PBEsol gives Zr7Te (space group Fm-3m) (remark: without LO-TO splitting) a highest-frequency Γ mode without LO–TO splitting of 209 cm-1.

PBEsol gives K2UO4 (space group I4/mmm) ((100) plane strained biaxially by +3%) a lowest zone-centre optic mode frequency (negative when imaginary) of 79.89 cm-1, an ε_∞ (isotropic average) of 3.760 and a static refractive index n(0) averaged over directions of 1.939.